DFT results

compound & space group & system & theory & remark & result \\
\hline
Ti4O3N & Pm-3m & - & r²SCAN & - & volume per atom 9.7 Å3/atom \\
Cu2TeSe3 & Cc, monoclinic & - & HSE06 & - & calculated E_g (direct) 1.72 eV; calculated electronic band gap E_g with SOC included 1.27 eV; crystallographic density D_x 5.74 g cm⁻³; formation energy ΔE_cp relative to the most competing phases 7 meV atom⁻¹ \\
Ca3(BO3)2 & R-3c, rhombohedral & - & Boltzmann equation in r²SCAN & - & fraction of the phonon thermal conductivity carried by interband tunneling at 300 K (r2SCAN BTE) 38.00 %; κ_ph anisotropy ratio (max/min, 300 K, r2SCAN-BTE) 1.07; minimum over directions of the lattice thermal conductivity κ_l at 300 K from r2SCAN Boltzmann transport 1.98 W/(m·K); average phonon linewidth-to-frequency ratio at 300 K from the Boltzmann transport equation with r2SCAN 4.00 %; r²SCAN-calculated mean κ_ph at 300 K 2.07 W/(m·K) \\
barium scandium arsenide (Ba2ScAs2) & Ibam, orthorhombic & - & r²SCAN & - & magnetic moment per atom 0.00 Bohr magnetons per atom \\
nickel manganese telluride (NiMn2Te4) & Fd-3m, cubic & (211) slab & r²SCAN & - & E_surf 0.44 J/m2 \\
intermetallic ZrMn4Al8 & I4/mmm, tetragonal & - & r²SCAN & - & K_0 111 GPa \\
CrOF & Pmmn, orthorhombic & temperature: 300 & Boltzmann equation in the hybrid HSE06+D3 & without scattering by spins & average lattice thermal conductivity at 300 K from the Boltzmann transport equation (HSE06) 57.99 W/(m·K); HSE06 Boltzmann-transport lattice thermal conductivity κ_l along the poorest-conducting direction at 300 K 6.16 W/(m·K); ratio of maximum to minimum directional lattice thermal conductivity at 300 K from the Boltzmann transport equation with HSE06 18.01 \\
cesium protactinium oxide (Cs4PaO5) & I4, tetragonal & - & r²SCAN & - & K_0 23 GPa \\
IrTe6Br3 & R-3c, rhombohedral & - & HSE06+D3 & - & calculated E_g (direct) 1.86 eV; crystallographic density D_x 6.87 g cm⁻³; formation energy ΔE_cp relative to the most competing phases -24 meV atom⁻¹ \\
Rb4CuSi2O7 & P-1 & - & r²SCAN+U & - & volume per atom 18.5 Å3/atom \\
BaPdAs & P-6m2 & - & r²SCAN & - & K_0 65 GPa \\
MnAsO4 & P2_1/c, monoclinic & - & r²SCAN & - & G-modulus 46 GPa; tensile modulus 115 GPa \\